{"formula": "quartz (SiO₂)", "sg": "No. 154", "case": "pair made of fluorine substituting for oxygen and carbon substituting for oxygen", "xc": "HSE06", "remark": "C_O–F_O(0) has rearranged away from the named sites", "binding energy (positive if they attract) (C_O(-1) + F_O(+1) → C_O–F_O(0)) [eV]": 4.23}
{"formula": "(001)-oriented tetragonal YPdGa₂Al₄ surface", "sg": "No. 123", "case": "a half layer of Y termination above Ga", "xc": "r2SCAN", "tensile surface stress averaged over directions [N/m]": 0.6}
{"formula": "orthorhombic ZnSnAsP", "sg": "No. 24", "case": "aluminum substituting for zinc, at the defect's most favorable μ limit", "xc": "r2SCAN with HSE06 band edges", "formation energy with Fermi level at valence band top (charge +1) [eV]": -0.32, "formation energy with Fermi level at valence band top (charge 0) [eV]": 0.81}
{"formula": "Cu6TaNbSe8", "sg": "F-43m", "case": "Ta on Nb's site, in the growth that favours it most", "xc": "r2SCAN with HSE06 band edges", "formation energy with Fermi level at valence band top (charge 0) [eV]": -0.07}
{"formula": "tetragonal Sc₂WO₆", "sg": "No. 136", "case": "hydrogen interstitial", "xc": "DD-RSH-CAM", "remark": "further charges may be stable", "transition level above valence band (+1/0) [eV]": 3.77, "transition level below conduction band (+1/0) [eV]": 1.10}
{"formula": "rhombohedral AgBiSe₂", "case": "bismuth on the selenium site, at the defect's most favorable μ limit", "xc": "r2SCAN with HSE06 band edges", "formation energy with Fermi level at valence band top (charge 0) [eV]": 1.93, "formation energy with Fermi level at valence band top (charge -1) [eV]": 1.93}
{"formula": "cubic ordered In₁.₅Ga₀.₅O₃", "sg": "No. 206", "case": "hydrogen interstitial", "xc": "DD-RSH-CAM", "transition level above valence band (+1/0) [eV]": 3.80, "transition level below conduction band (+1/0) [eV]": 0.02}
{"formula": "monoclinic HfO2", "sg": "P21/c", "case": "Ba on Hf's site next to Lu on Hf's site", "xc": "HSE06", "remark": "the host may rearrange around Ba_Hf–Lu_Hf(-1)", "net spin moment (charge -1) [μB]": 0}
{"formula": "triclinic Rb₂Li₂SiO₄", "sg": "No. 2", "case": "vacant rubidium site, 2i site, fractional coordinates 0.03, 0.15, 0.27, growth regime where this defect forms most readily", "xc": "r2SCAN with HSE06 band edges", "remark": "further charges may be stable", "formation energy with Fermi level in mid gap [eV]": -0.38}
{"formula": "tetragonal SrMg₃SiN₄", "sg": "No. 88", "case": "vacant strontium site", "xc": "r2SCAN with HSE06 band edges", "remark": "further charges may be stable", "unpaired electrons (charge -1)": 1, "unpaired electrons (charge -2)": 0.00}
{"formula": "hexagonal La₂O₃", "case": "migration of the bromine interstitial, charge state +1", "xc": "HSE06", "migration barrier (within the (0 0 1) plane) [eV]": 2.64}
{"formula": "rhombohedral ordered Mg₀.₅Cd₀.₅Te", "sg": "No. 160", "case": "magnesium on the cadmium site, at the defect's most favorable μ limit", "xc": "r2SCAN+rVV10 with HSE06 band edges", "formation energy with Fermi level in mid gap [eV]": 0.01}
{"formula": "(001)-oriented tetragonal ordered Mg₀.₂₅Cd₀.₅Zn₀.₂₅Se surface", "sg": "No. 82", "case": "Cd (out of MgCd) termination above 2 Se, from the bulk band edges", "xc": "r2SCAN+rVV10", "ionization potential [eV]": 5.78}
{"formula": "monoclinic Ta₂NiS₆", "sg": "No. 12", "xc": "r2SCAN+rVV10", "energy of formation [eV per atom]": -0.98}
{"formula": "ilmenite-type ZnTiO3", "sg": "R-3", "case": "(10-14) surface, ending in O over 2 O, from the bulk band edges", "xc": "HSE06", "electron affinity [eV]": 3.58}
{"formula": "monoclinic Y2O3", "sg": "C2/m", "case": "neutral O vacancy, site 2a at 0 0 0, O-rich", "xc": "r2SCAN", "defect formation energy [eV]": 6.79}
{"formula": "cassiterite (SnO₂)", "case": "pair made of a vacant tin site and fluorine substituting for oxygen", "xc": "HSE06", "remark": "the host may rearrange around F_O–v_Sn(+1); F_O–v_Sn can rearrange into a lower defect; v_Sn(0) can rearrange into a lower defect; the host may rearrange around v_Sn(0); v_Sn can rearrange into a lower defect", "binding energy (positive if they attract) (Fermi level at mid-gap) [eV]": 1.48}
{"formula": "monoclinic Rb₂SrThS₄", "sg": "No. 10", "case": "barium substituting for rubidium, Wyck. 1e, frac. coords 0.5 0.5 0, defect's lowest-energy growth limit", "xc": "r2SCAN+rVV10 with HSE06 band edges", "remark": "further charges may be stable", "formation energy with Fermi level in mid gap [eV]": -1.04}
{"formula": "(001)-oriented tetragonal Sr₂GaNbO₆ surface", "sg": "No. 87", "case": "Sr₂O₂ termination above GaNbO₄, from the bulk band edges", "xc": "r2SCAN", "electron affinity [eV]": 0.37}
{"formula": "orthorhombic Sr₃AlAs₃", "sg": "No. 64", "case": "vacant arsenic site, 16g site at (0.16, 0.2, 0.62)", "xc": "r2SCAN+rVV10 with HSE06 band edges", "remark": "further charges may be stable", "transition level above valence band (+3/+2) [eV]": 0.03, "transition level below conduction band (+3/+2) [eV]": 1.55, "transition level above valence band (+2/+1) [eV]": 0.50, "transition level below conduction band (+2/+1) [eV]": 1.09}
{"formula": "tetragonal BiGa₂S₄", "sg": "No. 126", "case": "fluorine substituting for sulfur", "xc": "r2SCAN with HSE06 band edges", "remark": "further charges may be stable", "zero phonon line (hole capture at charge -1) [eV]": 1.89, "relaxation energy (hole capture at charge -1) [eV]": 1.06, "mean phonon energy (hole capture at charge -1) [meV]": 17, "lower bound on the Huang Rhys factor (hole capture at charge -1)": 64.4, "classical barrier to nonradiative capture (hole capture at charge -1) [eV]": 0.16, "emission peak if radiative (hole capture at charge -1) [eV]": 0.83}
{"formula": "(010)-oriented triclinic AgAuF₅ surface", "sg": "No. 2", "case": "a half layer of Au termination above F", "xc": "r2SCAN", "moment within spheres of topmost atoms (Ag) [μB]": 0.40}
{"formula": "triclinic Ba₂YAlSe₅", "sg": "No. 2", "case": "vacant yttrium site", "xc": "r2SCAN+rVV10 with HSE06 band edges", "unpaired electrons (charge +1)": 0.00, "unpaired electrons (charge -1)": 0.00, "unpaired electrons (charge -2)": 1, "unpaired electrons (charge -3)": 0.00}
{"formula": "rhombohedral TaS₂", "sg": "No. 166", "lab value": "TaS2 (phase not stated): formation enthalpy = -354 kJ/mol, or -1.223 eV/atom (298.15 K)", "xc": "r2SCAN+rVV10", "energy of formation [eV per atom]": -1.18}